Calculated properties

With r²SCAN with HSE06 band edges + a polaron self-interaction correction, we obtain for a Cu atom occupying a Zn lattice site (Cu_{Zn}) in zinc-blende SZn in F4̄3m, no. 216 (dopant-favourable growth limit, (Δμ_Cu, Δμ_Zn) = (-0.57, -1.97) eV with respect to the elements) (remark: not checked against measurements) a defect formation energy of the 0 charge state for EF at the valence band edge of 0.27 eV.
Calculations on an Y atom occupying an Al lattice site (Y_{Al}) in ordered In₀.₂₅Al₀.₇₅As in P4̄3m, no. 215 (ordered alloy, at the chemical-potential limit that minimizes the defect formation energy, μ_Y = -2.86 eV and μ_Al = -0.47 eV referenced to the elements) with r²SCAN with HSE06 band edges (remark: the defect may not keep this charge in a larger cell; not checked against measurements) yield a defect formation energy of the +1 charge state for EF at the valence band edge of 2.33 eV, a defect formation energy of the -1 charge state for EF at the valence band edge of 4.38 eV and a defect formation energy of the -2 charge state for EF at the valence band edge of 7.11 eV.
Calculations on a B interstitial (Bᵢ) in As₂Se₃ in C2/m, no. 12 (under the most favourable growth conditions for the dopant, Δμ_B = -0.27 eV relative to the elemental phase) with r²SCAN+rVV10 with HSE06 band edges (remark: a lower state may be missing; not checked against measurements) yield a defect formation energy of the -1 charge state for EF at the valence band edge of 2.01 eV.
With r²SCAN with HSE06 band edges, we obtain for a Sn atom occupying a P lattice site (Sn_{P}) in ordered In₀.₂₅Al₀.₇₅P in P4̄3m, no. 215 (ordered alloy, at the chemical-potential limit that minimizes the defect formation energy, μ_Sn = 0 eV and μ_P = -0.76 eV referenced to the elements) (remark: the defect may not keep this charge in a larger cell; an unsure finite-size correction; not checked against measurements) a defect formation energy of the +4 charge state for EF at the valence band edge of 2.30 eV.
With r²SCAN+rVV10 with HSE06 band edges, we obtain for a Sc atom occupying an Al lattice site (Sc_{Al}) in ordered In₀.₇₅Al₀.₂₅As in P4̄3m, no. 215 (ordered alloy, at the chemical-potential limit that minimizes the defect formation energy, μ_Sc = -2.51 eV and μ_Al = -0.49 eV referenced to the elements) (remark: not checked against measurements) a defect formation energy of the 0 charge state for EF at the valence band edge of 1.23 eV and a ΔHf (EF = E_VBM + Eg/2) of 1.23 eV.
Calculations on Mo on Zn's site in MgZn3Se4 in P-43m (an ordered alloy, in the growth that favours it most, with chemical potentials relative to the elements of 0 eV for Mo and -0.58 eV for Zn) with r²SCAN with HSE06 band edges (remark: not checked against measurements) yield a defect formation energy of the +2 charge state for EF at the valence band edge of 0.04 eV, a defect formation energy of the +1 charge state for EF at the valence band edge of 1.05 eV, a defect formation energy of the 0 charge state for EF at the valence band edge of 3.28 eV, a defect formation energy of the -1 charge state for EF at the valence band edge of 5.26 eV, a defect formation energy of the -2 charge state for EF at the valence band edge of 8.38 eV and a ΔHf (EF = E_VBM + Eg/2) of 2.37 eV.
With r²SCAN with HSE06 band edges, we obtain for a Re atom occupying a Ga lattice site (Re_{Ga}) in luzonite-type Ga₀.₇₅Al₀.₂₅As (ordered alloy, at the chemical-potential limit that minimizes the defect formation energy, μ_Re = 0 eV and μ_Ga = -0.75 eV referenced to the elements) (remark: the defect may not keep this charge in a larger cell; not checked against measurements) a defect formation energy of the +3 charge state for EF at the valence band edge of 2.85 eV and a defect formation energy of the -2 charge state for EF at the valence band edge of 6.21 eV.
Calculations on a B atom occupying a N lattice site (B_{N}) in ordered Sc₀.₁₂₅Al₀.₈₇₅N in Cm, no. 8 (ordered alloy structure, 2a position with 4 bonds to Al averaging 1.94 Å in the host, growth conditions minimizing the defect formation energy, μ − μ(element) = -0.7 eV for B and -3.05 eV for N) with r²SCAN with HSE06 band edges (remark: the host itself is unstable; the chemical potentials are unsure; an unsure finite-size correction; not checked against measurements) yield a defect formation energy of the +5 charge state for EF at the valence band edge of -3.74 eV.
With r²SCAN with HSE06 band edges, we obtain for a Mn interstitial (Mnᵢ) in orthorhombic O₃PbZr (under the most favourable growth conditions for the dopant, Δμ_Mn = -1.7 eV relative to the elemental phase) (remark: a lower state may be missing; not checked against measurements) a defect formation energy of the +4 charge state for EF at the valence band edge of -5.62 eV, a defect formation energy of the +3 charge state for EF at the valence band edge of -4.89 eV, a defect formation energy of the +2 charge state for EF at the valence band edge of -2.38 eV, a defect formation energy of the +1 charge state for EF at the valence band edge of 0.90 eV, a defect formation energy of the 0 charge state for EF at the valence band edge of 4.36 eV and a defect formation energy of the -1 charge state for EF at the valence band edge of 7.87 eV.
With hybrid DFT (HSE06), we obtain for a C atom occupying a Ge lattice site (C_{Ge}) in ordered GeSe₀.₂₅S₀.₇₅ in P1̄, no. 2 (ordered alloy, Wyckoff position 2i, coordination 2 S + 1 Se, d_avg = 2.47 Å, Δμ = 0 relative to the pure elements) (remark: not checked against measurements) a defect formation energy of the -2 charge state for EF at the valence band edge of 6.28 eV.
With r²SCAN with HSE06 band edges + a polaron self-interaction correction, we obtain for Sc on B's site in BN in F-43m (in the growth that favours it most, with chemical potentials relative to the elements of -2.06 eV for Sc and -0.33 eV for B) (remark: not converged with the cell's size; not checked against measurements) a defect formation energy of the +1 charge state for EF at the valence band edge of 7.41 eV.
With r²SCAN with HSE06 band edges, we obtain for a Ba atom occupying an In lattice site (Ba_{In}) in ordered In₀.₁₂₅Al₀.₈₇₅N in Cm, no. 8 (ordered alloy, Δμ_Ba = -2.6 eV and Δμ_In = 0 eV relative to the elemental phases) (remark: not converged with the cell's size; an unsure finite-size correction; not checked against measurements) a defect formation energy of the +3 charge state for EF at the valence band edge of 5.70 eV.
Calculations on interstitial Ar in cubic Sc2O3 in Ia-3 (with the pure elements as reservoirs) with hybrid DFT (HSE06) (remark: a lower state may be missing; the guest may have taken a host atom's site; not checked against measurements) yield a defect formation energy of the +2 charge state for EF at the valence band edge of 3.04 eV.
Calculations on interstitial Au in wurtzite CdSe in P63mc (in the growth that favours it most, with chemical potentials relative to the elements of 0 eV for Au) with r²SCAN+rVV10 with HSE06 band edges (remark: a lower state may be missing; the defect may not keep this charge in a larger cell; not checked against measurements) yield a defect formation energy of the +2 charge state for EF at the valence band edge of 0.81 eV.
With r²SCAN with HSE06 band edges, we obtain for a Ca atom occupying a Sr lattice site (Ca_{Sr}) in cubic perovskite O₃SrTi (dopant-favourable growth limit, (Δμ_Ca, Δμ_Sr) = (-5.34, -5.37) eV with respect to the elements) (remark: not checked against measurements) a defect formation energy of the +2 charge state for EF at the valence band edge of -0.73 eV, a defect formation energy of the 0 charge state for EF at the valence band edge of 0.24 eV and a ΔHf (EF = E_VBM + Eg/2) of 0.24 eV.
With r²SCAN with HSE06 band edges, we obtain for Sn on Ga's site in Ga3AlP4 in P-43m (an ordered alloy, in the growth that favours it most, with chemical potentials relative to the elements of 0 eV for Sn and -0.94 eV for Ga) (remark: not checked against measurements) a defect formation energy of the +1 charge state for EF at the valence band edge of -0.81 eV and a ΔHf (EF = E_VBM + Eg/2) of 0.34 eV.
Calculations on a Mo interstitial (Moᵢ) in rutile (O₂Ti) (Δμi = 0 for all elements, relative to the elemental phases) with hybrid DFT (HSE06) (remark: a lower state may be missing; the guest may have taken a host atom's site; a hybrid suits this metal reservoir poorly; not checked against measurements) yield a defect formation energy of the +5 charge state for EF at the valence band edge of -11.81 eV and a defect formation energy of the +4 charge state for EF at the valence band edge of -9.23 eV.
Calculations on a Si atom occupying a Ga lattice site (Si_{Ga}) in ordered Ga₀.₅Al₀.₅Sb in P4̄m2, no. 115 (ordered alloy, at the chemical-potential limit that minimizes the defect formation energy, μ_Si = 0 eV and μ_Ga = -0.41 eV referenced to the elements) with r²SCAN+rVV10 with HSE06 band edges (remark: not checked against measurements) yield a defect formation energy of the +1 charge state for EF at the valence band edge of 0.12 eV, a defect formation energy of the -1 charge state for EF at the valence band edge of 2.76 eV and a ΔHf (EF = E_VBM + Eg/2) of 0.67 eV.
Calculations on Li on Ge's site in diamond-cubic Ge in Fd-3m (in the growth that favours it most, with chemical potentials relative to the elements of -0.6 eV for Li and 0 eV for Ge) with r²SCAN with HSE06 band edges (remark: an unsure finite-size correction; not checked against measurements) yield a defect formation energy of the -2 charge state for EF at the valence band edge of 3.13 eV, a defect formation energy of the -3 charge state for EF at the valence band edge of 3.69 eV and a ΔHf (EF = E_VBM + Eg/2) of 2.37 eV.
Calculations on an I atom occupying a Se lattice site (I_{Se}) in rock-salt PbSe in Fm3̄m, no. 225 (dopant-favourable growth limit, (Δμ_I, Δμ_Se) = (-1.09, -1.33) eV with respect to the elements) with r²SCAN+rVV10 with HSE06 band edges + a hydrogenic model with r²SCAN's band mass (remark: not checked against measurements) yield a defect formation energy of the 0 charge state for EF at the valence band edge of 0.43 eV.
With r²SCAN with HSE06 band edges + a hydrogenic model with r²SCAN's band mass, we obtain for Se on P's site in InAlP2 in P-4m2 (in the growth that favours it most, with chemical potentials relative to the elements of -0.83 eV for Se and -0.22 eV for P) (remark: not checked against measurements) a defect formation energy of the 0 charge state for EF at the valence band edge of 1.40 eV.
With r²SCAN with HSE06 band edges, we obtain for an Ir atom occupying a Mg lattice site (Ir_{Mg}) in normal spinel Al₂MgO₄ (dopant-favourable growth limit, (Δμ_Ir, Δμ_Mg) = (0, -4.82) eV with respect to the elements) (remark: an unsure finite-size correction; not checked against measurements) a defect formation energy of the +4 charge state for EF at the valence band edge of -2.05 eV, a defect formation energy of the +3 charge state for EF at the valence band edge of -2.46 eV and a defect formation energy of the -3 charge state for EF at the valence band edge of 21.98 eV.
With r²SCAN with HSE06 band edges, we obtain for a Br atom occupying an O lattice site (Br_{O}) in rhombohedral BaO₃Ti (dopant-favourable growth limit, (Δμ_Br, Δμ_O) = (-2.97, -4.86) eV with respect to the elements) (remark: not checked against measurements) a defect formation energy of the +1 charge state for EF at the valence band edge of 0.17 eV and a ΔHf (EF = E_VBM + Eg/2) of 2.15 eV.
With hybrid DFT (HSE06), we obtain for a C atom occupying an O lattice site (C_{O}) in argutite (GeO₂) (Δμi = 0 for all elements, relative to the elemental phases) (remark: an unsure finite-size correction; not checked against measurements) a defect formation energy of the +6 charge state for EF at the valence band edge of -2.92 eV.
With r²SCAN+rVV10 with HSE06 band edges, we obtain for an Ar interstitial (Arᵢ) in zinc-blende CdTe in F4̄3m, no. 216 (under the most favourable growth conditions for the dopant, Δμ_Ar = 0 eV relative to the elemental phase) (remark: a lower state may be missing; not checked against measurements) a defect formation energy of the 0 charge state for EF at the valence band edge of 1.66 eV and a ΔHf (EF = E_VBM + Eg/2) of 1.66 eV.
With r²SCAN+rVV10 with HSE06 band edges, we obtain for a P interstitial (Pᵢ) in cubic TeZn (under the most favourable growth conditions for the dopant, Δμ_P = 0 eV relative to the elemental phase) (remark: a lower state may be missing; an unsure finite-size correction; not checked against measurements) a defect formation energy of the +3 charge state for EF at the valence band edge of 2.80 eV.
Calculations on a C atom occupying a W lattice site (C_{W}) in 2H-Se₂W in P6₃/mmc, no. 194 (dopant-favourable growth limit, (Δμ_C, Δμ_W) = (0, -1.83) eV with respect to the elements) with r²SCAN+rVV10 with HSE06 band edges (remark: the defect may not keep this charge in a larger cell; not checked against measurements) yield a defect formation energy of the +2 charge state for EF at the valence band edge of 5.40 eV.
With r²SCAN with HSE06 band edges, we obtain for interstitial Ni in YAG (Y3Al5O12) in Ia-3d (in the growth that favours it most, with chemical potentials relative to the elements of 0 eV for Ni) (remark: a lower state may be missing; not checked against measurements) a defect formation energy of the +2 charge state for EF at the valence band edge of -2.17 eV, a defect formation energy of the +1 charge state for EF at the valence band edge of 0.94 eV, a defect formation energy of the 0 charge state for EF at the valence band edge of 5.08 eV and a ΔHf (EF = E_VBM + Eg/2) of 4.06 eV.
Calculations on a Na atom occupying a Hf lattice site (Na_{Hf}) in 1T-HfS₂ in P3̄m1, no. 164 (dopant-favourable growth limit, (Δμ_Na, Δμ_Hf) = (-2.39, -5.1) eV with respect to the elements) with r²SCAN+rVV10 with HSE06 band edges + a polaron self-interaction correction (remark: not checked against measurements) yield a defect formation energy of the -2 charge state for EF at the valence band edge of 4.55 eV.